{"formula": "ZrTa2C", "sg": "P63/mmc", "xc": "SCAN+rVV10", "electronic density of states near the Fermi level (within about 0.2 eV) [states/eV per atom]": 0.925}
{"formula": "HfTi2S6", "sg": "P-31m, No. 162", "case": "biaxial ε_∥ = -1.5%, (0001) plane", "xc": "PET-MAD-S 1.6+D3(BJ) (machine-learned potential)", "E_strained − E_unstrained [meV per atom]": 4.852, "mean biaxial stress (tension positive) [GPa]": -2.628}